Computed values

gas-phase dissociative electron attachment e⁻ + Mg(OH)(Me-amd) → Mg(Me-amd)⁻ + OH, Me-amd: N,N'-dimethylacetamidinato by B2GP-PLYP-D3(BJ)//ωB97X-D3(BJ) (remark: not checked against measurements) -> thermochemical threshold at 0 K 4.49 eV
CH3NCH2 adsorbed on Si-terminated Mo3Si(110) precovered with 14.8 Si per nm², 1.35 nm² cell by r2SCAN+rVV10//rev-vdW-DF2 (remark: the same calculation in rev-vdW-DF2 missed its lab check on clean surfaces; the surface itself rearranges; the layer has a lower arrangement that the search missed) -> adsorption energy E_ads (negative = bound) -2.00 eV, adsorption energy relative to that on the clean surface (positive = destabilized) -0.26 eV
ordered AlSb0.75As0.25 (#215), Ni(Al) center, atomically ordered alloy, each species in equilibrium with its pure elemental phase by rev-vdW-DF2 with HSE06 band edges (remark: not checked against measurements) -> defect formation energy E^f for a mid-gap Fermi level 1.77 eV, defect charge state q (EF at midgap) -1 e
an intermediate of the gas-phase ligand exchange Sc(Me-amd)Cp2 + Si2H6 → ScHCp2 + CH3NC(CH3)N(CH3)SiH2SiH3, singlet, with both the old and the new bonds; Me-amd: N,N'-dimethylacetamidinate by ωB97X-D3(BJ) -> entropy relative to the separated reactants at 298 K and 1 bar -212.5 J/(mol K), Sc–Si bond length (additional bond between the reactants) 3.16 Å, Mayer bond order for the additional inter-reactant Sc-Si bond 0.21, net charge of the first reactant fragment from Hirshfeld population analysis 0.20 e
a-InGaO (In:Ga = 3:1), O atom (bonded to 4 In; 2.87 Å from the defect) at interstitial H (charge -1; as H on metal; nearest metals In at 1.7 Å, In at 2.1 Å, In at 2.9 Å, Ga at 3.0 Å and In at 3.6 Å) by r2SCAN (remark: such values missed their lab check; a learned potential made the glass; usually not the lowest form at this charge; includes a lasting rearrangement of the glass; the sign means little, as η is near 1) -> nuclear quadrupole coupling constant C_Q of ¹⁷O -1.68 MHz, quadrupole asymmetry parameter η 0.93
an O vacancy near the interface of HfO2/SiO2 on Si(110), 2.0 Å into the amorphous SiO2 from interface 3, the second interface of SiO2 with HfO2, total charge +1, reaction: H in the O vacancy → the vacancy + H on a nearby anion by r2SCAN + harmonic transition-state theory (remark: one path at one site in one model; only H's modes are counted, with one too many at the saddle; no tunnelling; not checked against measurements) -> hydrogen/deuterium rate ratio of the forward reaction at 125 °C 0.9, hydrogen/deuterium rate ratio of the forward reaction at 400 °C 1.0
(111) surface of β-PbF2, reaction Pb* + 2 F* + 2 SiI4(g) → Pb vacancy + PbI2(g) + 2 SiFI3(g) at a top Pb atom (originally bonded to 7 F), lateral cell area of 1.35 nm² by rev-vdW-DF2//r2SCAN+rVV10 (remark: r2SCAN+rVV10 missed its lab check on which materials etch; may include a rearrangement of the surface; the vacancy's form may be peculiar to r2SCAN+rVV10) -> overall reaction energy per atom removed 1.01 eV
cubic SiC (3C, F-43m) with 3.12% of the silicon atoms replaced by vanadium (1.5×10²¹ cm⁻³), periodic doping, neutral charge state, lattice vectors held at pristine r2SCAN values, -42m symmetry at the dopant, SOC off by r2SCAN (remark: not checked against measurements; another form is close in energy, and other methods may prefer it) -> impurity scattering potential for electrons (rms matrix element times cell volume) at q = 1.44 Å⁻¹ and 0.00 eV from the conduction band edge 4 eV Å³
polar Pca2_1 Hf0.5Zr0.5O2(111) slab between the (0001) faces of two ruthenium electrodes shorted together, 6 cation planes thick, ordered alloy, hcp Ru strained to fit the film, abrupt single-domain model, polarization counted from cubic fluorite, with V in place of all the outermost cations and 1/2 O added for each outermost cation at its top interface by LDA on r2SCAN+rVV10 geometries (remark: not checked against measurements; sensitive to spin; such voltages were far off in lab checks, mostly with the wrong sign) -> Vbi at D = 0 (top electron barrier minus bottom) 0.32 V
the aqueous cleavage of the Si-F bond of Si(SiH3)3-F (a cluster model of silicon after a halogen's etch) by water, no further explicit waters, etchant at 1 mol/L, direct path with no adduct by ωB97M-V/C-PCM//B3LYP-D4 (remark: this method missed its lab check; the change with temperature is unreliable) -> log10 of the reaction rate per bond in 1/s from the Eyring equation for pure water at 80 °C -7.3, log10 of the reaction rate per bond in 1/s from the Eyring equation for pure water at 160 °C -4.4
a-InGaO (In:Ga = 1:2), O atom (bonded to 2 In and 1 Ga at 1.95 to 2.15 Å), quenched sample no. 4, free of defects by HSE06 on r2SCAN geometries (remark: such values missed their lab check; a learned potential made the glass) -> nuclear quadrupole coupling constant C_Q of ¹⁷O 5.75 MHz
amorphous In-Ga oxide (In:Ga = 1:1), O atom (bonded to 1 In and 2 Ga at 1.84 to 2.19 Å), defect-free, quenched sample 8 by r2SCAN (remark: such values missed their lab check; a learned potential made the glass) -> nuclear quadrupole coupling constant C_Q of ¹⁷O 3.46 MHz, quadrupole asymmetry parameter η 0.41
Si–Ge bond oxidation by aqueous H2O2/HCl in the Si(OH)3-GeH3 cluster model of SiGe, 3 additional explicit water molecules, 1 M preassociated etchant, stepwise oxidation by ωB97M-V/SMD//B3LYP-D4 (remark: this method missed its lab check; the change with temperature is unreliable; ωB97M-V's barriers for Ge and SiGe are far above those from measured etch rates) -> Gibbs energy of activation at 80 °C taken as the largest increase from the reactants or any preceding minimum 105.7 kJ/mol, log10 k (Eyring, per bond, k in s⁻¹, 80 °C, 1 M preassociated etchant) -2.8
H3PO4-assisted hydrolysis of the Si–Si bond in the silicon cluster model SiH(OH)2-SiH3 in aqueous solution, direct mechanism with no adduct intermediate, 3 additional explicit waters, etchant concentration 1 mol/L by ωB97M-V/SMD//B3LYP-D4 (remark: this method missed its lab check) -> Gibbs energy of activation at 25 °C taken as the largest increase from the reactants or any preceding minimum 102.3 kJ/mol, log10 k (Eyring, per bond, k in s⁻¹, 25 °C, 1 M etchant) -5.1, common logarithm of the per-bond second-order rate constant k2 in L mol⁻¹ s⁻¹ (Eyring theory, 25 °C, infinite dilution) -5.1
CO-precovered Ir(111) (3.9 CO per nm²) with adsorbed CH3OH, simulation cell of 1.03 nm² in the surface plane by rev-vdW-DF2 (remark: this method missed its lab check on clean surfaces) -> adsorption energy E_ads (negative = bound) -0.58 eV, adsorption energy relative to that on the clean surface (positive = destabilized) 0.12 eV
monoclinic HfO2 (#14), (Nb(Hf)–S(O)) defect complex, charge 0, spin 1/2, on the O site with 3 Hf at a mean 2.08 Å, about C1 symmetry, nucleus: Hf with 7 O at 2.04 to 2.23 Å, 3.49 Å from the atom with the most spin by r2SCAN on HSE06 geometries -> integrated spin magnetization in the atom's Voronoi volume 0.005 electrons
amorphous indium gallium zinc oxide with an atomic ratio of In:Ga:Zn = 10:1:1, In atom (bonded to 6 O; to 5 O without the defect; 3.82 Å from the defect) at an O vacancy (charge 0; the missing O was bonded to 2 In and 1 Ga; nearest metals In at 1.7 Å, Ga at 1.8 Å, In at 2.6 Å, Zn at 3.7 Å and Ga at 3.8 Å) by LAK on r2SCAN geometries (remark: such values missed their lab check, which had only other elements; a learned potential made the glass) -> ¹¹⁵In NMR quadrupolar coupling parameter C_Q 306 MHz
β-ZrF4(100) + 1 ZrF4 unit, reaction Zr(NH2)2* + 2 F* → ZrF2(NH2)2(g) at the added Zr atom (originally bonded to 6 F), lateral cell area of 1.54 nm² by r2SCAN+rVV10 (remark: not checked against measurements; a state may be metastable) -> desorption energy (E_des) of the etch product 3.08 eV
the gas-phase addition MoOCl3 + Si2H6 → Mo(SiH3O)(SiH3)Cl3 by PW6B95-D3(BJ)//ωB97X-D3(BJ) (remark: not checked against measurements) -> enthalpy change of the reaction at 298 K -60.2 kJ/mol
α-cristobalite SiO2(101) with 4.9 single silanols per nm², O atom (in C3H9O4Si; bonded to O and C) of the adsorbed product of the step O-SiHMe(OEt)* + O3 → O-SiH(OEt)(OOOMe)* (earlier: SiHMe(OEt)2 binds at O-H and loses OEt as EtOH), coverage 0.61 per nm² by PBEsol ΔSCF on r2SCAN+rVV10 geometries (remark: not checked against measurements; the product may have lower forms; less sure, as electrons probably drifted into a level that the hole pulls down) -> O 1s core-level shift with respect to O bound to another O in gaseous O3 -2.11 eV
clean (0001) surface of cobalt, C atom (in C5H5Co; bonded to H, 2 C and Co; one of 5 alike) of the adsorbed product of the step Co(C5H5)(CO)* → Co(C5H5)* + CO* (earlier: CoCp(CO)2 dissociates at its bond to CO), 1.19 nm⁻² coverage by RPBE ΔSCF on r2SCAN+rVV10 geometries (remark: its lab check passed, but had no case like this; the product may have lower forms) -> C 1s core-level binding energy relative to EF (calibrated against one experimental peak) 283.90 eV
V2N (#162), vacancy-assisted Li migration, replacing vanadium, with a vanadium-site vacancy as its partner by r2SCAN (remark: this method missed its lab check; a structure wasn't relaxed in its final electronic state) -> activation energy of diffusion at a fixed vacancy concentration 2.45 eV
HfSiO4 (I41/amd), Mn on Si's site by r2SCAN with HSE06 band edges (remark: a lower state may be missing; a charge may not be stable; the carriers may be the host's own; this method missed its lab check) -> highest thermodynamically stable charge state 3 e
otherwise H-covered cubic SiC(001)-2×1 (3C polytype), reaction PH3(g) → PH2* + H* (dissociative adsorption) at the two atoms of one dimer (bare Si and bare Si), 1.52 nm² slab cell by r2SCAN+rVV10 -> transition-state interatomic distance of the P–Si bond made in the reaction 2.28 Å, transition-state interatomic distance of the H–Si bond made in the reaction 2.23 Å, d(P–H) at the TS (bond cleaved) 1.54 Å, lower bound on the imaginary mode frequency at the first-order saddle point 780 1/cm
HfS2 (P-3m1) with 11.1% V substitution for Hf (1.7×10²¹ cm⁻³), layered crystal in bulk form, neutral dopant superlattice, r2SCAN+rVV10 cell parameters of the undoped host, SOC excluded by TASK on r2SCAN+rVV10 geometries (remark: not checked against measurements) -> ε̄_d(min) − EV of the V d level in the conduction band, minority spin 2.43 eV, onset of the minority-spin V d-derived conduction-band states above the VBM 1.68 eV, top of the minority-spin V d level in the conduction band above the valence band edge 3.63 eV, electron filling of the minority-spin vanadium d level within the conduction band 0.0 %, V weight of the minority-spin V d level in the CB 57 %
amorphous Ta2O5 with one added Ir atom, defect charge +1, EF at mid-gap, mean over cells (lowest-energy site in each) by r2SCAN (remark: not checked against measurements; a learned potential made the glass) -> solution energy referenced to bulk Ir 2.32 eV, dissolution energy with respect to a free Ir atom -4.78 eV
SiH2I2* → SiHI2* + H* on CoSi(100) (Co/Si-terminated) with 0.6 nm⁻² of preadsorbed 1,4-diisopropyl-1,4-diazabutadiene, 1.56 nm² cell, iPr-dad: 1,4-diisopropyl-1,4-diazabutadiene by rev-vdW-DF2 (remark: not checked against measurements; an adsorbed state may be short-lived; it may split as it lands) -> ΔEr (each adsorbed species calculated separately) -0.37 eV
gaseous AlOF2, name: difluorooxoaluminium by binary-encounter-Bethe (BEB) theory on G0W0 levels//ωB97X-D3(BJ) (remark: not checked against measurements) -> Maxwellian electron-impact ionization rate coefficient at Te = 2 eV 2.1e-17 m³/s, Maxwellian electron-impact ionization rate coefficient at Te = 3 eV 3.3e-16 m³/s, Maxwellian electron-impact ionization rate coefficient at Te = 5 eV 3.6e-15 m³/s, Maxwellian electron-impact ionization rate coefficient at Te = 10 eV 2.7e-14 m³/s
near-interface Si dangling bond with two O and one Si back-bonds at SiO2 on Si(110), 1.4 Å into the amorphous SiO2 from interface 1, total charge 0, reaction: Si-H + NH3 → Si-NH2 + H2 by r2SCAN+rVV10 (remark: one path at one site in one model; an end point may not be fully relaxed; more than one step, with one saddle converged; not checked against measurements) -> reverse barrier 2.07 eV
reaction SiH4* → SiH3* + H* on Si-terminated tetragonal MoSi2(112) precovered with 3.6 (Cp) per nm², simulation cell of 1.65 nm² in the surface plane by rev-vdW-DF2 (remark: this method missed its lab check on clean surfaces' barriers; the barrier may be too high, as the path starts above the reactants' lowest state; the layer rearranges into a higher form than its reference, and a lower one may exist; the search may have missed a lower arrangement of the layer; the clean surface's cell may differ in width; it binds differently on the clean surface) -> TS energy shift, covered minus clean surface, gas-referenced 0.62 eV
Ni2Al3 (#164), bound I–vacancy pair, with the vacancy on the Ni site, by RPBE on rescaled r2SCAN geometries (remark: not checked against measurements; the lowest interstitial has a host atom off its site, which may take a high barrier to reach; in the undisturbed crystal it would dissolve less, bind to vacancies much more strongly and perhaps move faster) -> log₁₀ cv for 50% I trapping at 100 °C (cv in vacancies per host atom) -16.8, log₁₀ cv for 50% I trapping at 400 °C (cv in vacancies per host atom) -9.2, log₁₀ cv for 50% I trapping at 800 °C (cv in vacancies per host atom) -5.7
quartz-type GeO2, N(O) center, net spin moment: 2 μB for charge +1, 1 μB for charge 0 by HISS + one-dimensional multiphonon theory with HSE06 coupling (remark: the same atoms are lower as another defect; such values missed their lab check badly, and real capture can be far faster) -> direct MPE hole capture cross section at 300 K (initial charge 0) 1.3e-15 cm²